First-principles data

Compound; Symmetry; Case; Theory; Remark; Result
Pt on Ru's site in amorphous Ru50Ti50; -; mean over sites; r2SCAN; "not checked against measurements; a learned potential made the glass"; substitution energy (against bulk Pt and bulk Ru) -0.92 eV
Ru/o-ZrO₂/Ru stack in short circuit ((001)-oriented Pca2_1 film, (0001)-oriented metal); -; single-domain film of 8 cation planes, atomically sharp contacts to hcp ruthenium strained to match it, polarization with respect to the cubic fluorite phase; PBEsol on r2SCAN+rVV10 geometries; "not checked against measurements; the electrode is strained by up to 5.5%"; out-of-plane electric field in the film (negative if it opposes the polarization) 2.5 MV/cm
Ta(110) (clean surface); -; "Cl atom (in Cl3Ta; bonded to Ta) of reacted TaCl5 (split into Cl3Ta (on Ta) and 2 × Cl (on Ta)), at a coverage of 0.81/nm²"; r2SCAN on r2SCAN+rVV10 geometries; other products may be lower; "Bader charge of Cl (ground state) -0.61 e; Bader charge of Cl (with the core hole, counting its charge) -0.02 e; adsorbate's gain of Bader electrons with the core hole (which overstates the charge transfer) 0.84"
diamond-cubic germanium; Fd3̄m; Mo on a lattice site (Mo_Ge), at the measured lattice, charge 0, spin 1, about Td symmetry, nucleus: Ge with 4 Ge at 2.45 Å, 4.03 Å from the atom with the most spin, mean of 12 alike; PBEsol on HSE06 geometries; the isotropic part lacks core polarization; "isotropic ⁷³Ge hyperfine coupling a -7.01 MHz; axial ⁷³Ge hyperfine coupling b (A∥ = a + 2b) -0.39 MHz"
baddeleyite (zirconia); -; Zr-site Pd (Pd_Zr), charge +1, spin 1/2, about C1 symmetry, nucleus: O with 1 Pd at 2.00 Å and 2 Zr at 2.36 to 2.39 Å, with the most spin; DD-PBE0 on HSE06 geometries; a lower, rearranged state exists; "isotropic ¹⁷O hyperfine coupling a -51.4 MHz; axial ¹⁷O hyperfine coupling b (A∥ = a + 2b) -124 MHz; quadrupole coupling eQVzz/h of ¹⁷O -12.1 MHz; net spin on the atom (in its Voronoi cell) 0.851 electrons"
a-InGaZnO (In:Ga:Zn = 3:1:1); -; "O atom (neighbours In at 2.08 Å (which has 5 O), In at 2.20 Å (6 O), In at 2.22 Å (5 O), In at 2.34 Å (5 O); 2.47 Å from the defect) at an O vacancy (charge +2; the missing O was bonded to 3 In and 1 Zn; nearest metals In at 2.2 Å, In at 2.4 Å, Zn at 2.7 Å, In at 2.7 Å and Zn at 2.9 Å)"; LAK ΔSCF on r2SCAN geometries; "not checked against measurements; a learned potential made the glass; without the cell's charged background, about 0.2 eV higher per unit of positive charge"; core-level O 1s binding-energy shift (relative to its element's mean in the defect-free film) 0.51 eV
alpha-gallium nitride; -; Cd-Si pair (Cd_Ga–Si_Ga), lowest-energy configuration for each charge state; HSEsol; not checked against measurements; "lowest principal value of the elastic dipole (positive if it expands the crystal) (charge 0) 2.6 eV; middle principal value of the elastic dipole (positive if it expands the crystal) (charge 0) 2.9 eV; highest principal value of the elastic dipole (positive if it expands the crystal) (charge 0) 5.0 eV"
rocksalt magnesium oxide; -; N-N pair (N_O–N_O), charge -1, spin 1/2, about D2h symmetry, nucleus: Mg with 5 O at 2.11 to 2.13 Å and 1 N at 2.12 Å, 2.12 Å from the atom with the most spin, mean of 4 alike; HSE06; the isotropic part lacks core polarization; "principal ²⁵Mg hyperfine value (smallest in size) -2.10 MHz; principal ²⁵Mg hyperfine value (middle in size) -2.10 MHz; principal ²⁵Mg hyperfine value (largest in size) -4.58 MHz"
wet-etch step in which HF and H₃O⁺ in water jointly break the Si-Ge bond of the SiGe cluster model SiH₂(GeH₃)-GeH₃; -; with 3 extra water molecules treated explicitly, 1 mol L⁻¹ preassembled etchant, via an associative pathway; r2SCAN-D4/SMD//B3LYP-D4; "this method missed its lab check; no saddle was found, so a constrained structure stands in for it"; Gibbs energy of the first transition state relative to the separated reactants (Si-F forms and H transfer, 25 °C) 112.0 kJ/mol
otherwise H-covered 3C-SiC(001)-2×1; -; reaction NH3(g) → NH2* + H* (dissociative adsorption) at the two atoms of one dimer (bare Si and bare Si), 1.52 nm² cell; HSE06-D3(BJ)//r2SCAN+rVV10; not checked against measurements; "adsorption energy before reaction (negative if bound) -1.88 eV; reaction energy (from the separated reactants to the product) -3.56 eV"
Cu(111) (clean surface); -; "surface Cu atom (bonded to 9 Cu, and to O of the adsorbate; 0.1 Å above the adsorbate-free surface's top heavy atom; one of 2 alike) beside intact adsorbed SiMe2(OMe)2, at a coverage of 1.14/nm²"; r2SCAN+rVV10; -; "shortest bond length Cu-Cu 2.53 Å; longest bond length Cu-Cu 2.55 Å; bond length Cu-O (to the adsorbate) 2.32 Å"
reaction HCOOH* → HCO* + OH* on Ru(0001) precovered with 1.3 dmpd per nm²; -; 1.59 nm² cell, dmpd: 2,4-dimethylpentadienyl; harmonic transition-state theory on r2SCAN+rVV10//rev-vdW-DF2; the same calculation in rev-vdW-DF2 missed its lab check on clean surfaces' barriers; "log10 of the forward rate constant in s⁻¹ (200 °C) 10.7; log10 of the forward rate constant in s⁻¹ (300 °C) 11.0; log10 of the forward rate constant in s⁻¹ (400 °C) 11.2"
In-Zn-O in the amorphous phase (In:Zn at. ratio 5:1); -; "O atom (bonded to 4 In; 3.50 Å from the defect) at an O vacancy (charge +2; the missing O was bonded to 4 In; nearest metals In at 1.8 Å, In at 2.4 Å, In at 2.9 Å, In at 3.0 Å and Zn at 3.2 Å)"; r2SCAN; "not checked against measurements; a learned potential made the glass; without the cell's charged background, about 0.2 eV higher per unit of positive charge; with the core hole its sign may differ"; "initial-state O 1s binding-energy shift (relative to its element's mean in the defect-free film) 0.11 eV; initial-state O 1s binding-energy shift (relative to the same atom without the defect) 0.09 eV"
gaseous Cr(CO)2; -; name: dicarbonylchromium; binary-encounter-Bethe (BEB) theory on G0W0 levels//ωB97X-D3(BJ); "not checked against measurements; spin-contaminated"; "total electron-impact ionization cross section at 50 eV 10.4 Å²; total electron-impact ionization cross section at 70 eV 11.3 Å²; total electron-impact ionization cross section at 100 eV 11.4 Å²; total electron-impact ionization cross section at 200 eV 9.68 Å²; total electron-impact ionization cross section at 500 eV 6.08 Å²; total electron-impact ionization cross section at 1000 eV 3.80 Å²"
gas-phase dissociation SiCpH2⁻ → SiCpH⁻ (rearranged) + H; -; -; ωB97M-V//ωB97X-D3(BJ); not checked against measurements; dissociation energy at 0 K 3.31 eV
V_O–H complex near the a-SiO₂/β-Ga₂O₃(2̄01) interface; -; 1.0 Å into β-Ga₂O₃ from interface 1; TASK; "one site in one model; a metastable level in HSE06; the passivant doesn't stay bonded at the defect; its depth differs with its charge; the same calculation in HSE06 missed its lab check"; transition level above valence band of β-Ga2O3 (+1/0) 4.14 eV
4H polytype of SiC (P6₃mc) with manganese substituted for 2.78% of its silicon atoms (1.3×10²¹ dopants per cm³); -; neutral dopant in a periodic supercell, quasi-cubic site with 4 C neighbors, undoped r2SCAN lattice parameters, 3m site symmetry, without SOC; r2SCAN; "not checked against measurements; another form is close in energy, and other methods may prefer it"; "calculated mean energy of the lowest majority-spin Mn d level in the gap (above the valence band edge) 1.30 eV; calculated bottom of the lowest majority-spin Mn d level in the gap (above the valence band edge) 0.89 eV; calculated top of the lowest majority-spin Mn d level in the gap (above the valence band edge) 1.67 eV; filling of the lowest majority-spin Mn d level in the gap 52 %; share on Mn of the lowest majority-spin Mn d level in the gap 49 %"
anatase (titanium dioxide); -; Ti-site Co (Co_Ti), charge +2, spin 3/2, about C1 symmetry, nucleus: O with 1 Co at 1.76 Å and 2 Ti at 2.02 to 2.08 Å, 1.76 Å from the atom with the most spin; r2SCAN on HSE06 geometries; a lower, rearranged state exists; "quadrupole coupling eQVzz/h of ¹⁷O -3.94 MHz; net spin on the atom (in its Voronoi cell) 0.228 electrons"
InSb (F-43m) with P on 3.12% of the Sb sites (4.5×10²⁰ cm⁻³); -; periodic array of neutral dopants, at the undoped r2SCAN+rVV10 lattice, no spin-orbit coupling; HSE06 on r2SCAN geometries; not checked against measurements; "band velocity relative to the undoped band's (corrected for the array's band folding, conduction band, at the level that one electron per dopant would reach) 0.98; spectral weight kept by the unfolded band (conduction band, at the level that one electron per dopant would reach) 98 %; share of the band on P (conduction band, at the level that one electron per dopant would reach) 2.6 %; share of the band on the replaced atom before doping (conduction band, at the level that one electron per dopant would reach) 1.5 %"
Zn on Hf's site near the interface of amorphous HfO2 on amorphous InGa3Zn2O8; -; 1.0 Å into the amorphous HfO2 from interface 1, at a site bonded to 5 O, Fermi level at the VBM of amorphous InGa3Zn2O8, against hcp Zn and hcp Hf; HSE06; "one site in one model; not converged with the cell's size; a hybrid's energy for a metal is a doubtful reference; not checked against measurements"; formation energy (charge -2) 12.47 eV
cubic gallium phosphide; -; Ga-site Co (Co_Ga), net magnetization 2 μB (q = 0), 3 μB (q = -1); HSE06; depends on the cell's size; "mass-weighted displacement ΔQ between the charge states (0/-1) 0.83 amu^½ Å; largest displacement of an atom between the charge states (0/-1) 0.03 Å"
a-InGaZnO (In:Ga:Zn = 2:1:2); -; "O atom (bonded to 2 In, 1 Ga and 1 Zn; to 1 In, 1 Ga and 1 Zn without the defect; 2.45 Å from the defect) at an O vacancy holding one H (charge -1; as H on metal; the missing O was bonded to 2 In and 1 Ga; nearest metals Ga at 1.6 Å, In at 1.6 Å, In at 2.8 Å, Ga at 3.2 Å and Zn at 3.5 Å)"; r2SCAN; "such values missed their lab check; a learned potential made the glass; it may ionize in a larger cell; metals trap two of the electrons, and in HSE06 such forms are almost never as stable as charge +1"; "quadrupole coupling C_Q of ¹⁷O 1.09 MHz; field-gradient asymmetry η 0.33"
bare Mo(110); -; one impact of a neutral 50 eV Ar atom, incident at 55° from the normal, on a line that passes 1.26 Å from Mo at the top and 1.00 Å from Mo at the top, slab at 0 K, at the moment of the greatest force on the projectile; RPBE on r2SCAN geometries; "not checked against measurements; one trajectory, not a mean"; potential energy (relative to the slab at rest and the projectile far away) 19.60 eV
16-formula-unit cell of α-PbO₂-phase TiO₂ containing 1 In and 1 Sb in place of Ti atoms; -; space group P1, fully optimized lattice, most stable atomic arrangement found; r2SCAN+rVV10; "not checked against measurements; the α-PbO2-type cell's phonons weren't tested"; "mean bond length of Ti 1.942 Å; effective coordination number of Ti 5.5; mean bond length of Sb 1.976 Å; effective coordination number of Sb 6; mean bond length of In 2.117 Å; effective coordination number of In 5.8"